| Compound | Symmetry | Case | Theory | Remark | Result |
|---|---|---|---|---|---|
| amorphous InGaZnO_x (In/Ga/Zn molar ratio 1/1/2) | - | Zn atom (bonded to 4 O; 3.95 Å from the defect) at an O vacancy (charge 0; the missing O was bonded to 2 Ga and 1 Zn; nearest metals Ga at 1.5 Å, Ga at 1.8 Å, Ga at 3.2 Å, Zn at 3.3 Å and Zn at 3.4 Å) | LAK on r²SCAN geometries | such values missed their lab check; a learned potential made the glass; includes a lasting rearrangement of the glass | quadrupole coupling C_Q of ⁶⁷Zn -17.0 MHz |
| Au | Fm-3m | Sc on Au's site at the top of the slip by 1/6[11-2] on (111) | PBEsol on r²SCAN geometries | not checked against measurements | segregation energy (on the site nearest the fault plane, negative if bound) 0.045 eV; segregation energy (on the lowest site near the fault, negative if bound) -0.012 eV |
| a-InGaZnO4 model prepared by cooling at 270 K/ps | - | O atom (bonded to 2 In, 1 Ga and 1 Zn at 2.02 to 2.15 Å), defect-free, quenched sample 3 | HSE06 on r²SCAN geometries | such values missed their lab check; a learned potential made the glass | quadrupole coupling C_Q of ¹⁷O -3.10 MHz |
| rutile TiO2 with 2 Sc for Ti and 1 O vacancy in 12 formula units | - | lowest arrangement found, stress-free, space group Pm, the ideal rutile cell's axes a ≤ b | PBEsol on r²SCAN+rVV10 geometries | not checked against measurements; the rutile cell can't hold a distortion that may lower it | mean Born effective charge of O along a -2.81 e; mean Born effective charge of O along b -2.81 e; mean Born effective charge of O along c -3.27 e |
| wurtzite-structure GaN containing 16.7 at.% zinc and 16.7 at.% hafnium relative to total cations | - | stress-free, one quasi-random Ga32Zn8Hf8N48 cell, uniform polarization reversal through the layered hexagonal structure | HSE06 on r²SCAN+rVV10 geometries | - | calculated band gap (at the transition state) 2.25 eV |
| AlN (0001) face with adsorbed fluorine (F/top-layer Al atomic ratio = 0.75) | - | surface F atom (bonded to Al, and to Si of the adsorbate; level with the adsorbate-free surface's top heavy atom) beside reacted SiCl4 (split into Cl3Si (on F) and Cl (on Al)), coverage 1.00 per nm² | r²SCAN+rVV10 | the slab has an unscreened polarization field; other products may be lower | bond length F-Al 1.90 Å; bond length F-Si (to the adsorbate) 1.66 Å |
| Si(100)-(2×1), with one H on each dimer atom | - | etch step (*Si)SiF3 + HCl(g) → *SiH + SiClF3(g) (HCl breaking the last Si-Si back bond; once the site has reacted with 2 HF), 1.18 nm² cell | ωB97M-V//r²SCAN+rVV10 | not checked against measurements; other bonds change too | reaction energy (from the separated reactants to the adsorbed products, before desorption) -0.40 eV |
| bare, unpassivated (110) RuAl | - | N atom (bonded to 2 C and Ti; N-C 1.45 Å, N-Ti 1.99 Å) of intact adsorbed Ti(NMe2)4, coverage 1.00 per nm² | PBEsol ΔSCF on r²SCAN+rVV10 geometries | its lab check passed, but had no case like this; the hole is probably overscreened in this small cell; a charge-transfer final state, so the main line may lie higher | core-level N 1s binding energy (from the Fermi level, calibrated to one measured line) 397.86 eV |